Computed values

With r2SCAN, we obtain for Li2CaMgBr4Cl2 [P1] (-1% uniaxial strain along [010]) a softest optical mode frequency at q = 0 (negative if unstable) of 58.77 cm^-1, an ε∞ (isotropic average) of 3.046 and a static refractive index n(0) averaged over directions of 1.745.
With PET-MAD-S 1.6 (machine-learned potential), we obtain for orthorhombic MgTiZnGa [Pmmm] a softest optical mode frequency at q = 0 (negative if unstable) of 120.8 cm^-1.
Calculations on rhombohedral PdPtH6 [R-3] (+0.8% biaxial strain in the (10-10) plane) with HSE06 yield a softest optical mode frequency at q = 0 (negative if unstable) of 148.9 cm^-1.
With HSE06, we obtain for Ni2CuGa [P4/mmm] a softest optical mode frequency at q = 0 (negative if unstable) of 141.4 cm^-1.
With PET-OMAD-S (machine-learned potential), we obtain for rhombohedral NaCdTeI [R3m] a softest optical mode frequency at q = 0 (negative if unstable) of 19.78 cm^-1.
Calculations on cubic RbNa2Bi [Fm-3m] with PBEsol yield a softest optical mode frequency at q = 0 (negative if unstable) of 64.49 cm^-1.
Calculations on tetragonal PbGe3 [P-4m2] with PET-OMat-S (machine-learned potential) (remark: metallic, and in good metals electrons carry most of the heat; the lattice part leaves out scattering by electrons, so may be too high) yield a softest optical mode frequency at q = 0 (negative if unstable) of 42.98 cm^-1, a κl,avg (300 K) of 10.79 W/(m·K), a lattice thermal conductivity perpendicular to the c axis at room temperature of 12.00 W/(m·K), a lattice thermal conductivity parallel to c (300 K) of 8.357 W/(m·K) and an average lattice thermal conductivity of the isotopically pure crystal at room temperature of 11.07 W/(m·K).
With PET-OMAD-S (machine-learned potential), we obtain for InGaTe [P3m1] (-1% uniaxial strain along [0001]) a softest optical mode frequency at q = 0 (negative if unstable) of 72.03 cm^-1.
Calculations on PbSn5Se6 [C2/m] (+1.2% shear strain between [001] and [010]) with PBEsol yield a softest optical mode frequency at q = 0 (negative if unstable) of 13.28 cm^-1.
With r2SCAN, we obtain for cubic GaAl3N4 [P-43m] (+1.5% biaxial strain in the (001) plane) a softest optical mode frequency at q = 0 (negative if unstable) of 247.4 cm^-1, a κl,avg (300 K) of 116.5 W/(m·K), a lattice thermal conductivity perpendicular to the c axis at room temperature of 117.3 W/(m·K), a lattice thermal conductivity parallel to c (300 K) of 115.0 W/(m·K) and an average lattice thermal conductivity of the isotopically pure crystal at room temperature of 121.9 W/(m·K).
Calculations on Hg2Al [P21/m] (on the lattice of Ag2Al) with PET-OMAD-S (machine-learned potential) yield a softest optical mode frequency at q = 0 (negative if unstable) of 43.83 cm^-1.
With PBEsol, we obtain for hexagonal Zr2N2Te [P63/mmc] (+1% biaxial strain in the (0001) plane) a softest optical mode frequency at q = 0 (negative if unstable) of 70.01 cm^-1.